First-principles data

| Crystal | Case | Method | Remark | Infrared intensity (per cell, field normal to the surface) [km/mol] |
|---|---|---|---|---|
| amorphous InGaZnO4 surface model (OH coverage = 6.9 nm⁻²) | band of the antisymmetric deformation of CH3 bonded to C (2 modes per cell) at the reacting site after the step O-H* + ZnEt2 → O-ZnEt* + C2H6, A_cell = 1.2 nm² | r2SCAN+rVV10 | not checked against measurements; one small patch, and a learned potential made the glass; noisy force constants; the product may have lower forms | 1.7 |
| amorphous SiO2 surface model (OH coverage = 4.1 nm⁻²) | band of the rock of CH3 bonded to C (mixed with the N-C stretch of CH2 bonded to C and N; C-C stretch of CH3 bonded to C; the lower in wavenumber of 2 such; one mode per cell) at the reacting site before the step O-H* + (O)2Hf(NEtMe)2* → (O)3Hf(NEtMe)* + HNEtMe (earlier: Hf(NEtMe)4 binds at O-H and loses NEtMe as HNEtMe, then the grafted group loses NEtMe as HNEtMe to another O-H), A_cell = 1.5 nm² | r2SCAN+rVV10 | not checked against measurements; one small patch, and a learned potential made the glass | 24 |
| NH2/NH-terminated β-Si3N4(0001) (6.0 NH2 nm⁻², 6.0 NH nm⁻²) | band of the rock of CH3 bonded to Si (mixed with the bend of NH bonded to two Si; the 3rd highest in wavenumber of 3 such; one mode per cell) at the reacting site after the step N-H* + SiMe3Cl → N-SiMe3* + HCl, A_cell = 1.5 nm² | rev-vdW-DF2 | not checked against measurements; the product may have lower forms; less sure, as it couples to atoms that were held | 0.9 |
| pristine Rh(111) slab | band of the skeletal bend at C bonded to Ni, O and Rh (mixed with the skeletal bend at Ni bonded to three C and three Rh; skeletal bend at Rh bonded to C, Ni and 9 Rh; the higher in wavenumber of 2 such; 3 modes per cell) at the reacting site after the step Ni(CO)4 → Ni(CO)3* + CO*, A_cell = 1.0 nm² | PBEsol | not checked against measurements; the product may have lower forms | 2.6 |
| pristine Si(001)(2×1) | band of the antisymmetric Si-C stretch of C bonded to four Si (mixed with the bend of SiH bonded to C and two Si; skeletal bend at C bonded to four Si; one mode per cell) at the reacting site after the step SiH2Cl2(g) → SiHCl2* + H* (at the two atoms of one dimer (bare Si and bare C)), A_cell = 2.4 nm² | rev-vdW-DF2 | not checked against measurements; the product may have lower forms; less sure, as it couples to atoms that were held | 0.0 |
| pristine Ir(111) slab | band of the C-H stretch of CH bonded to two C and Ru (the lower in wavenumber of 2 such; one mode per cell) at the reacting site after the step Ru(EtCp)2 → C14H17Ru* + H* (Ru(EtCp)2 dissociates at a C-H bond of an ethyl's CH3), A_cell = 1.0 nm² | rev-vdW-DF2 | not checked against measurements; the product may have lower forms | 0.2 |
| hydroxylated (0001) surface of α-Al2O3 at a bridging OH coverage of 15.3 nm⁻² | band of the O-H stretch of OH bonded to two Al (one mode per cell) at the reacting site before the step O-SiMe3* + Al2Me6 → O-Al2Me5* + SiMe4 (earlier: SiMe3(NMe2) binds at O-H and loses NMe2 as HNMe2), A_cell = 1.4 nm² | rev-vdW-DF2 | not checked against measurements | 20 |
| bare Cu(100) | band of the rock of CH3 bonded to Si (the higher in wavenumber of 2 such; 3 modes per cell) at the reacting site after the step SiMe3(NMe2) → SiMe3* + NMe2*, 1.0 nm² cell | rev-vdW-DF2 | not checked against measurements; the product may have lower forms | 47 |